Computed values

compound  symmetry  system  theory  remark  result
trigonal yttrium zirconium carbide Y2ZrC3  P-3m1  -  r2SCAN meta-GGA  -  volume 15.2 Å³ per atom
trigonal molybdenum tantalum vanadium carbide Mo2TaV3C4  P-3m1  -  mBEEF  -  energy of formation -0.23 eV per atom
CoB  P63/mmc  -  DFT (PBEsol)  -  density of states within about 0.2 eV of the Fermi level 0.196 states/eV per atom; mean Fermi velocity 5.336 10⁵ m/s
LiLuO2  I41/amd  -  r2SCAN+D3(BJ)  -  calculated band gap 4.49 eV
Ni5Cu3  Cmmm  -  r2SCAN meta-GGA  -  density 9.294 g/cm³; mean distance to the nearest neighbour 2.465 Å; lattice constant a 7.035 Å; lattice constant b 7.046 Å; lattice constant c 3.490 Å; mean distance from the Ni site to its 12 nearest neighbours 2.481 Å
CH3SiNO  Pnma  at 2 GPa  DD-r2SCANH  -  calculated smallest direct gap 9.014 eV
PbCdSn2Se4  Cmmm  -  r2SCAN meta-GGA  -  volume 26.7 Å³ per atom
rhombohedral KCsO8BrCl  R3m  -  DFT-LDA  -  volume 16.0 Å³ per atom
monoclinic TiPbAs2O8  C2/m  -  r2SCAN meta-GGA  -  volume 14.0 Å³ per atom
monoclinic indium gallium aluminum antimonide In3GaAl2Sb6  Cm  67% unlike-species pairs, Cm ordering  DFT (PBEsol)  -  energy relative to the Pm order 0.260 meV/atom
orthorhombic HgAg2SiS2Se2  Fmm2  -  r2SCAN meta-GGA  -  calculated band gap 0.44 eV
LaScOSe2  P4/nmm  -  HSE06 hybrid DFT  -  calculated band gap 0.87 eV
rhombohedral barium strontium tin fluoride BaSrSn2F12  R-3m  -  DFT (PBEsol)  -  volume 14.3 Å³ per atom
monoclinic intermetallic Fe2Pt2PdNi2  C2/m  -0.5% uniaxial deformation along [001]  BEEF-vdW  -  density of states within about 0.2 eV of the Fermi level 0.848 states/eV per atom; spin polarisation near the Fermi level -60.46 %; largest spin moment on one atom 2.878 μB
trigonal B6P3BiSb2  P3m1  -  HSE06 hybrid DFT  doubtful  calculated smallest direct gap 0.901 eV
trigonal europium copper hydride Eu2CuH6  P-3m1  -  r2SCAN meta-GGA  -  density of states within about 0.2 eV of the Fermi level 0.684 states/eV per atom; spin polarisation near the Fermi level 81.03 %; largest spin moment on one atom 6.390 μB
tetragonal rubidium copper gold iodide Rb2CuAuI6  I4/mmm  -  DFT (PBEsol)  -  calculated smallest direct gap 0.500 eV
Ta2Zn  Fmmm  +2% uniaxial strain along [010]  r2SCAN meta-GGA  -  volume 17.0 Å³ per atom
SrRuSn3  I4mm  -  PET-OMat-S (machine-learned potential)  -  bulk modulus 59 GPa
monoclinic intermetallic Sr2Ca3Ir2  C2/m  -  HSE06 hybrid DFT  -  elastic Debye temperature 192.7 K
hexagonal scandium indium tin carbide Sc4InSnC2  P-6m2  -  DFT (PBEsol)  -  volume 17.9 Å³ per atom
FeCu7  Fm-3m  -  HSE06 hybrid DFT  not the ground state  density of states within about 0.2 eV of the Fermi level 0.649 states/eV per atom; spin polarisation near the Fermi level -61.03 %; largest spin moment on one atom 3.412 μB
TaTiSi3C5  Cm  -1% uniaxial strain along [001]  r2SCAN meta-GGA  -  lattice constant a 10.50 Å; lattice constant b 3.189 Å; lattice constant c 7.914 Å; density 5.353 g/cm³; mean distance to the nearest neighbour 1.915 Å; shortest distance from Ta to its first shell of neighbours 2.056 Å
monoclinic Al8GaInAs4P6  Pm  (001) in-plane biaxial strain of +0.75%  HSE06 hybrid DFT  -  lattice constant a 6.904 Å; lattice constant b 3.981 Å; lattice constant c 16.25 Å; density 3.328 g/cm³; mean distance to the nearest neighbour 2.401 Å; shortest distance from Al to its first shell of neighbours 2.353 Å